Simulation summary

| Compound | Space group | Theory | Remark | net spin moment [Bohr magnetons per atom] |
|---|---|---|---|---|
| cubic Ni3Sn4U3 | I-43d | DFT-r2SCAN | - | 0.00 |
| tetragonal SbSc2 | P4/nmm | r2SCAN+rVV10 | the magnetic order is undecided | 0.13 |
| In4HfSe8 | R3m | r2SCAN+rVV10 | - | 0.00 |
| tetragonal Bi2CaZn | P4/nmm | r2SCAN+rVV10 | - | 0.00 |
| rhombohedral C5Ti8 | R-3m | DFT-PBEsol | - | 0.00 |
| hexagonal AsCuPb | P-6m2 | DFT-r2SCAN | - | 0.00 |
| hexagonal GeO8Sn6 | P63mc | DFT-r2SCAN | - | 0.00 |
| LiRh2Si2 | P4/mbm | DFT-r2SCAN | - | 0.00 |
| monoclinic NaSb | P21/c | r2SCAN+rVV10 | - | 0.00 |
| LaIrSiN | P4/nmm | DFT-r2SCAN | - | 0.00 |
| tetragonal AgCdCuS4Si | I-4 | HSE06+D3 | - | 0.00 |
| triclinic Au3HoN20O56 | P-1 | HSE06+D3 | 4f moments left out | 0.00 |
| trigonal GaLaO6Te | P312 | DFT-r2SCAN | - | 0.00 |
| orthorhombic As8Ca3O32VZr4 | Fmm2 | B3LYP | the magnetic order is undecided | 0.06 |
| orthorhombic CsLaTe3Zn | Cmcm | DFT-HSE06 | - | 0.00 |
| monoclinic Mn2RhSe4 | C2/m | DFT-r2SCAN | - | 0.00 |